DFT results

1. single oxygen vacancy near the interface between (100)-oriented orthorhombic HfO2 and the amorphous SiO2 beneath it, a-SiO2 side, 2.1 Å from interface 2, site with 2 Si nearest neighbors: HSE06 (remark: one site in one model; shallow levels aren't counted) stable charge state (EF at VBM of orthorhombic HfO2) 2 e, most stable charge state for EF at the conduction band minimum of orthorhombic HfO2 0.00 e